Calculated properties

r2SCAN+U+rVV10 shifted to the HSE06 gap gives monoclinic InCrF₄ (C2/m) a refractive index n (λ → ∞) of 1.86, a high-frequency dielectric constant of 3.45, a real part of the complex refractive index at 589 nm of 1.97, a long-wavelength birefringence of 0.263, a birefringence at a wavelength of 589 nm of 0.381 and a photon energy at which the direct absorption coefficient reaches 1 μm⁻¹ of 2.47 eV. DFT-r2SCAN predicts that orthorhombic Ti₅TaNb₆ (Cmmm) has a Ti 3d partial density of states at the Fermi level per eV per Ti atom of 1.10, a Ta 5d partial density of states at the Fermi level per eV per Ta atom of 0.96 and a Nb 4d partial density of states at the Fermi level per eV per Nb atom of 1.14. DFT-r2SCAN gives Ta2Rh3Zn (P-3m1) a wavelength at the reflectance minimum of 540 nm and a minimum reflectance of the dip of 47 %. DFT-r2SCAN gives tetragonal MgMn₂Pd₉ (P4/mmm) an E_f of -0.40 eV atom⁻¹.